DFT results

Q: What does r²SCAN give for ordered TiPtIn₀.₅Al₀.₅ (P6̄m2, No. 187)?
A: The shear modulus μ is 51.4 GPa, the elastic modulus is 139 GPa, the Poisson's ratio ν is 0.35, the crystal density is 10.6 g/cc, the B is 154 GPa and the universal anisotropic index is 0.72.

Q: What does r²SCAN give for K6MgO4 (P63mc)?
A: The shear modulus μ is 20.2 GPa, the elastic modulus is 51.8 GPa, the Poisson's ratio ν is 0.28, the crystal density is 2.64 g/cc, the B is 39.1 GPa and the universal anisotropic index is 0.04.

Task: estimate the r²SCAN result for Ni₂CoZr (P4/mmm, No. 123).
Answer: shear modulus μ 94.3 GPa, elastic modulus 241 GPa, Poisson's ratio ν 0.28, crystal density 8.68 g/cc, B 180 GPa and universal anisotropic index 0.32

Q: What does r²SCAN give for In₂PdNi (P4/mmm, No. 123)?
A: The shear modulus μ is 40.5 GPa, the elastic modulus is 110 GPa, the Poisson's ratio ν is 0.36, the crystal density is 10.1 g/cc, the B is 136 GPa and the universal anisotropic index is 1.7.

Task: estimate the r²SCAN result for PdCoY₂Ge₄ (Amm2, No. 38).
Answer: shear modulus μ 40.0 GPa, elastic modulus 107 GPa, Poisson's ratio ν 0.34, crystal density 7.12 g/cc, B 110 GPa and universal anisotropic index 0.21

Task: estimate the r²SCAN result for AlIr₂MgCa₂ (Ibam, No. 72).
Answer: shear modulus μ 34.5 GPa, elastic modulus 89.2 GPa, Poisson's ratio ν 0.29, crystal density 6.91 g/cc, B 71.4 GPa and universal anisotropic index 0.20

Task: estimate the r²SCAN result for NdIrGe (Pnma).
Answer: shear modulus μ 42.6 GPa, elastic modulus 115 GPa, Poisson's ratio ν 0.35, crystal density 11.3 g/cc, B 129 GPa and universal anisotropic index 0.34

Q: What does r²SCAN give for MoAl3 (C2/m)?
A: The shear modulus μ is 108 GPa, the elastic modulus is 260 GPa, the Poisson's ratio ν is 0.21, the crystal density is 4.91 g/cc, the B is 147 GPa and the universal anisotropic index is 0.32.

Task: estimate the r²SCAN result for NbTa₂Sb (P4₂/mmc, No. 131).
Answer: shear modulus μ 90.9 GPa, elastic modulus 236 GPa, Poisson's ratio ν 0.30, crystal density 13.1 g/cc, B 193 GPa and universal anisotropic index 0.46

Q: What does r²SCAN give for Zr₂BiO₂ (I4/mmm, No. 139)?
A: The shear modulus μ is 71.9 GPa, the elastic modulus is 185 GPa, the Poisson's ratio ν is 0.28, the crystal density is 8.63 g/cc, the B is 142 GPa and the universal anisotropic index is 0.12.

Task: estimate the r2SCAN+rVV10 result for C₄H₄BrKN₂O₃ (P2₁/c, No. 14).
Answer: shear modulus μ 8.1 GPa, elastic modulus 21.4 GPa, Poisson's ratio ν 0.33, crystal density 2.22 g/cc, B 19.0 GPa and universal anisotropic index 1.2

Task: estimate the r2SCAN+rVV10 result for ZrInAgTe₃ (P2₁/m, No. 11).
Answer: shear modulus μ 17.0 GPa, elastic modulus 43.4 GPa, Poisson's ratio ν 0.28, crystal density 6.62 g/cc, B 31.9 GPa and universal anisotropic index 1.7

Q: What does r²SCAN give for AlPd₂MgLa (P4/nmm, No. 129)?
A: The shear modulus μ is 19.4 GPa, the elastic modulus is 53.9 GPa, the Poisson's ratio ν is 0.39, the crystal density is 6.45 g/cc, the B is 81.8 GPa and the universal anisotropic index is 0.23.

Q: What does r²SCAN give for AgPdCa₄ (P4/mcc, No. 124)?
A: The shear modulus μ is 14.7 GPa, the elastic modulus is 38.5 GPa, the Poisson's ratio ν is 0.31, the crystal density is 3.53 g/cc, the B is 33.3 GPa and the universal anisotropic index is 0.47.

Q: What does r²SCAN give for PtRhTa₂ (P4/mmm, No. 123)?
A: The shear modulus μ is 112 GPa, the elastic modulus is 293 GPa, the Poisson's ratio ν is 0.31, the crystal density is 17.3 g/cc, the B is 263 GPa and the universal anisotropic index is 1.6.

Task: estimate the r²SCAN result for Ba2MgAg4Ga3 (P-4m2).
Answer: shear modulus μ 9.9 GPa, elastic modulus 27.8 GPa, Poisson's ratio ν 0.41, crystal density 6.49 g/cc, B 49.3 GPa and universal anisotropic index 5.2

Q: What does r²SCAN give for Ti2Co3Si (P63/mmc)?
A: The shear modulus μ is 98.6 GPa, the elastic modulus is 257 GPa, the Poisson's ratio ν is 0.30, the crystal density is 6.90 g/cc, the B is 214 GPa and the universal anisotropic index is 0.95.

Q: What does r2SCAN+rVV10 give for Sc₅AsTe₅ (C2/m, No. 12)?
A: The shear modulus μ is 40.4 GPa, the elastic modulus is 99.3 GPa, the Poisson's ratio ν is 0.23, the crystal density is 5.44 g/cc, the B is 60.7 GPa and the universal anisotropic index is 0.62.

Task: estimate the r2SCAN+U result for cubic Cr₃B₇O₁₃Cl.
Answer: shear modulus μ 103 GPa, elastic modulus 256 GPa, Poisson's ratio ν 0.25, crystal density 3.55 g/cc, B 171 GPa and universal anisotropic index 0.22

Q: What does r²SCAN give for Zn₄NiTi₅ (P4/mmm, No. 123)?
A: The shear modulus μ is 57.6 GPa, the elastic modulus is 149 GPa, the Poisson's ratio ν is 0.29, the crystal density is 6.21 g/cc, the B is 120 GPa and the universal anisotropic index is 1.9.

Q: What does r²SCAN give for VRhO₄ (Pnc2, No. 30)?
A: The shear modulus μ is 88.5 GPa, the elastic modulus is 234 GPa, the Poisson's ratio ν is 0.32, the crystal density is 6.01 g/cc, the B is 211 GPa and the universal anisotropic index is 0.57.

Task: estimate the r²SCAN result for double perovskite IrNd₂NaO₆.
Answer: shear modulus μ 56.2 GPa, elastic modulus 147 GPa, Poisson's ratio ν 0.31, crystal density 7.69 g/cc, B 126 GPa and universal anisotropic index 0.29

Q: What does r2SCAN+rVV10 give for C₁₂H₆N₂O₄Pb (Pmn2₁, No. 31)?
A: The shear modulus μ is 11.6 GPa, the elastic modulus is 31.2 GPa, the Poisson's ratio ν is 0.35, the crystal density is 2.91 g/cc, the B is 21.3 GPa and the universal anisotropic index is 8.7.

Task: estimate the r²SCAN result for Pt₂Ni₃La (Cmmm, No. 65).
Answer: shear modulus μ 73.1 GPa, elastic modulus 192 GPa, Poisson's ratio ν 0.31, crystal density 12.3 g/cc, B 168 GPa and universal anisotropic index 0.10